DFT results

## O<sub>3</sub>PbZr [Pbam], Re-for-Pb substitution, Wyckoff position 4h, coordinated by 8 O at 2.73 Å on average
r2SCAN results
remark: the spin is unsure
local moment on the Re atom (charge -1, in its PAW sphere): 1.72 μB
local moment on the Re atom (charge -2, in its PAW sphere): 0.86 μB